{"formula": "the gas-phase dissociative ionization e⁻ + VOBr2 → VBr2⁺ + O + 2 e⁻", "xc": "PBE0-D3(BJ)//ωB97X-D3(BJ)", "remark": "not checked against measurements", "thermochemical threshold energy at 0 K [eV]": 14.34}
{"formula": "the gas-phase dissociative ionization e⁻ + Al(iBu)Cl2 → AlCl2⁺ + iBu + 2 e⁻", "xc": "CCSD(T)//ωB97X-D3(BJ)", "remark": "not checked against measurements", "thermochemical threshold energy at 0 K [eV]": 11.26}
{"formula": "electron-induced loss of a singly charged chlorine cation from gas-phase SiHClBrI leaving neutral SiHBrI and 2 free electrons", "xc": "PBE0-D3(BJ)//ωB97X-D3(BJ)", "remark": "not checked against measurements", "thermochemical threshold energy at 0 K [eV]": 17.40}
{"formula": "gas-phase dissociative electron attachment e⁻ + IrMeF → IrF⁻ + CH3", "xc": "PBE0-D3(BJ)//ωB97X-D3(BJ)", "remark": "not checked against measurements; a ground state's spin is unsure", "thermochemical threshold energy at 0 K [eV]": 1.13}
{"formula": "gas-phase dissociative electron attachment e⁻ + SnH2(OMe) → SnH(OMe) + H⁻", "xc": "ωB97M-V//ωB97X-D3(BJ)", "remark": "not checked against measurements", "thermochemical threshold energy at 0 K [eV]": 0.73}
{"formula": "the gas-phase dissociative ionization e⁻ + YMeCl2 → YCl2⁺ + CH3 + 2 e⁻", "xc": "ωB97M-V//ωB97X-D3(BJ)", "remark": "not checked against measurements", "thermochemical threshold energy at 0 K [eV]": 9.53}
{"formula": "ion-pair dissociation of gaseous ZrBr into Zr⁺ and Br⁻ by electron impact", "xc": "ωB97M-V//ωB97X-D3(BJ)", "remark": "not checked against measurements; a ground state's spin is unsure; an atom's spin-orbit lowering may be too small", "thermochemical threshold energy at 0 K [eV]": 7.23}
{"formula": "the gas-phase dissociative electron attachment e⁻ + TaO(NH2)2 → TaO(NH2)⁻ + NH2", "xc": "B2GP-PLYP-D3(BJ)//ωB97X-D3(BJ)", "remark": "not checked against measurements", "thermochemical threshold energy at 0 K [eV]": 3.67}
{"formula": "gas-phase dissociative ionization e⁻ + PMe → P + CH3⁺ + 2 e⁻", "xc": "CCSD(T)//ωB97X-D3(BJ)", "remark": "not checked against measurements", "thermochemical threshold energy at 0 K [eV]": 12.42}
{"formula": "gas-phase ion-pair formation e⁻ + MoEtCl → MoEt⁺ (rearranged) + Cl⁻ + e⁻", "xc": "B2GP-PLYP-D3(BJ)//ωB97X-D3(BJ)", "remark": "not checked against measurements", "thermochemical threshold energy at 0 K [eV]": 7.53}
{"formula": "the gas-phase ion-pair formation e⁻ + BBr3(NCMe) → BBr3⁻ + MeCN⁺ + e⁻", "case": "NCMe: acetonitrile", "xc": "r2SCAN-D4//ωB97X-D3(BJ)", "remark": "not checked against measurements", "thermochemical threshold energy at 0 K [eV]": 11.13}
{"formula": "electron-attachment-induced fragmentation of vapor-phase FeI(CO)₃ into Fe(CO)₃⁻ and neutral I", "xc": "r2SCAN-D4//ωB97X-D3(BJ)", "remark": "not checked against measurements; a ground state's spin is unsure", "thermochemical threshold energy at 0 K [eV]": 0.53}
{"formula": "gas-phase ion-pair formation e⁻ + tBuNH2 → NHtBu⁺ (rearranged) + H⁻ + e⁻", "case": "parent molecule: tert-butylamine", "xc": "PBE0-D3(BJ)//ωB97X-D3(BJ)", "remark": "not checked against measurements", "thermochemical threshold energy at 0 K [eV]": 8.47}
{"formula": "electron-induced dipolar dissociation of gaseous GaH₃(AsH₃) into H⁻ and GaH₂(AsH₃)⁺", "xc": "B2GP-PLYP-D3(BJ)//ωB97X-D3(BJ)", "remark": "not checked against measurements", "thermochemical threshold energy at 0 K [eV]": 8.75}
{"formula": "dissociative electron ionisation of an isolated HCO molecule into CH⁺, atomic oxygen and 2 outgoing electrons", "xc": "r2SCAN-D4//ωB97X-D3(BJ)", "remark": "not checked against measurements", "thermochemical threshold energy at 0 K [eV]": 19.47}
{"formula": "the gas-phase dissociative ionization e⁻ + AlMe3(C2H4) → AlMe2(C2H4)⁺ + CH3 + 2 e⁻", "xc": "r2SCAN-D4//ωB97X-D3(BJ)", "remark": "not checked against measurements", "thermochemical threshold energy at 0 K [eV]": 8.76}
{"formula": "gas-phase dissociative ionization e⁻ + Ir(acac)(chd) → Ir(acac)⁺ + chd + 2 e⁻", "case": "acac: acetylacetonato, chd: 1,3-cyclohexadiene", "xc": "r2SCAN-D4//ωB97X-D3(BJ)", "remark": "not checked against measurements", "thermochemical threshold energy at 0 K [eV]": 11.23}
{"formula": "electron-induced dipolar dissociation of gaseous TiOCl₂ into Cl⁻ and TiOCl⁺", "xc": "B2GP-PLYP-D3(BJ)//ωB97X-D3(BJ)", "remark": "not checked against measurements", "thermochemical threshold energy at 0 K [eV]": 9.00}
{"formula": "formation of F⁻ and neutral TiF₃(thf) by DEA to TiF₄(thf) in the gas phase", "case": "thf: tetrahydrofuran", "xc": "ωB97M-V//ωB97X-D3(BJ)", "remark": "not checked against measurements", "thermochemical threshold energy at 0 K [eV]": 1.91}
{"formula": "gas-phase DEA channel Sn(OH)₄ + e⁻ → Sn(OH)₃ + OH⁻", "xc": "B2GP-PLYP-D3(BJ)//ωB97X-D3(BJ)", "remark": "not checked against measurements", "thermochemical threshold energy at 0 K [eV]": 2.00}
{"formula": "dissociative electron ionisation of an isolated SiClBrI molecule into SiClBr⁺, atomic iodine and 2 outgoing electrons", "xc": "PBE0-D3(BJ)//ωB97X-D3(BJ)", "remark": "not checked against measurements", "thermochemical threshold energy at 0 K [eV]": 10.92}
{"formula": "gas-phase dissociative electron attachment e⁻ + InH2(NMe3) → InH(NMe3) + H⁻", "xc": "B2GP-PLYP-D3(BJ)//ωB97X-D3(BJ)", "remark": "not checked against measurements", "thermochemical threshold energy at 0 K [eV]": 1.03}
{"formula": "gas-phase dissociative ionization e⁻ + HiPr-amd → (CH3)2CHNHC(CH3)NC(CH3)2⁺ + H + 2 e⁻", "case": "parent molecule: N,N'-diisopropylacetamidine", "xc": "PBE0-D3(BJ)//ωB97X-D3(BJ)", "thermochemical threshold energy at 0 K [eV]": 8.32}
{"formula": "dissociative electron ionisation of an isolated CdBr₂ molecule into CdBr⁺, atomic bromine and 2 outgoing electrons", "xc": "r2SCAN-D4//ωB97X-D3(BJ)", "remark": "not checked against measurements", "thermochemical threshold energy at 0 K [eV]": 11.98}